With r²SCAN+rVV10, we obtain for the zinc beryllium selenide ZnBeSe$_{2}$ (space group R3m, No. 160) an incompressibility of 73 GPa.
With DFT (r2SCAN), we obtain for the tantalum tungsten rhenium carbide Ta$_{3}$WRe$_{2}$C (space group Fd-3m, No. 227) an incompressibility of 301 GPa.
With DFT (r2SCAN), we obtain for the scandium bismuth nitride Sc$_{3}$BiN (space group Pm-3m, No. 221) an incompressibility of 108 GPa.
With DFT (PBEsol), we obtain for Hf$_{3}$NH$_{2}$ (space group R-3m, No. 166) an incompressibility of 178 GPa.
Calculations on KInBi3P (space group Pnma) with DFT (r2SCAN) yield an incompressibility of 24 GPa.
Calculations on the bismuth platinum selenide BiPtSe (space group P2$_{1}$3, No. 198) with r²SCAN+rVV10 yield an incompressibility of 106 GPa.
Calculations on Cs$_{5}$NiO$_{2}$(O$_{2}$)$_{2}$ (space group P-1, No. 2) with r²SCAN+U yield an incompressibility of 28 GPa.
With DFT (r2SCAN), we obtain for the magnesium platinum silicide MgPtSi (space group Pnma, No. 62) an incompressibility of 132 GPa.
Calculations on MgAl$_{3}$GeN$_{5}$ (space group P2$_{1}$, No. 4) with DFT (r2SCAN) yield an incompressibility of 191 GPa.
Calculations on the magnesium nickel oxide MgNi$_{3}$O$_{7}$ (space group P-1, No. 2) with DFT (r2SCAN) yield an incompressibility of 192 GPa.
Calculations on Cs$_{2}$Te$_{2}$Se (space group Cc, No. 9) with DFT (PBEsol) yield an incompressibility of 14 GPa.
Calculations on the bismuth iron indium oxide Bi$_{2}$FeInO$_{6}$ (space group Pc, No. 7) with r²SCAN+U yield an incompressibility of 100 GPa.
Calculations on MgCu$_{2}$ Laves phase with DFT (r2SCAN) yield an incompressibility of 104 GPa. When MgCu2 (Fd-3m) is measured, the bulk modulus is 89.4 GPa (Voigt average from measured stiffnesses).
Calculations on Hf2ReB2 (space group P4/mbm) with DFT (PBEsol) yield an incompressibility of 248 GPa.
With r²SCAN+U, we obtain for the strontium actinium molybdenum oxide SrAc$_{2}$MoO$_{6}$ (space group P2$_{1}$/c, No. 14) an incompressibility of 130 GPa.
Calculations on the strontium nickel oxide Sr$_{3}$Ni$_{2}$O$_{6}$ (space group R-3c, No. 167) with r²SCAN+U yield an incompressibility of 128 GPa.
Calculations on ScZr3C3O (space group P4/mmm) with DFT (r2SCAN) yield an incompressibility of 220 GPa.
Calculations on Cd2ZnInGaAs2Se2S (space group Cm) with DFT (r2SCAN) yield an incompressibility of 60 GPa.
With r²SCAN+rVV10, we obtain for the copper hafnium sulfide CuHf$_{4}$S$_{8}$ (space group F-43m, No. 216) an incompressibility of 74 GPa.
Calculations on the lanthanum gold oxide LaAuO$_{2}$ (space group P6$_{3}$/mmc, No. 194) with DFT (r2SCAN) yield an incompressibility of 106 GPa.
Calculations on the Mg-Zr-Rh-Ga compound MgZrRhGa (space group F-43m, No. 216) with DFT (r2SCAN) yield an incompressibility of 134 GPa.
With r²SCAN+rVV10, we obtain for the sodium magnesium bromide NaMgBr$_{3}$ (space group R-3, No. 148) an incompressibility of 28 GPa.
With r²SCAN+U, we obtain for the nickel palladium oxide NiPd$_{4}$O$_{5}$ (space group P4$_{2}$/m, No. 84) an incompressibility of 174 GPa.
With DFT (r2SCAN), we obtain for the Th-Ni-Pb compound ThNiPb (space group F-43m, No. 216) an incompressibility of 100 GPa.
With r²SCAN+U, we obtain for Mn3TiO8 (space group Pm) an incompressibility of 141 GPa.
With r²SCAN+rVV10, we obtain for HgAsF$_{6}$ (space group R-3, No. 148) an incompressibility of 24 GPa.
Calculations on V2P2O7 (space group C2/m) with r²SCAN+U yield an incompressibility of 135 GPa.
Calculations on Nb$_{3}$O$_{5}$F$_{4}$ (space group C2/m, No. 12) with r²SCAN+rVV10 yield an incompressibility of 128 GPa.
With DFT (r2SCAN), we obtain for the potassium zinc aluminum phosphide KZnAl$_{2}$P$_{3}$ (space group Ama2, No. 40) an incompressibility of 65 GPa.
Calculations on the Ca-Pt-Al compound CaPt$_{2}$Al$_{2}$ (space group I4/mmm, No. 139) with DFT (r2SCAN) yield an incompressibility of 111 GPa.
Calculations on GaSbO$_{4}$ (space group P2$_{1}$/c, No. 14) with DFT (r2SCAN) yield an incompressibility of 205 GPa.
Calculations on Mg2W3O8 (space group P213) with DFT (r2SCAN) yield an incompressibility of 152 GPa.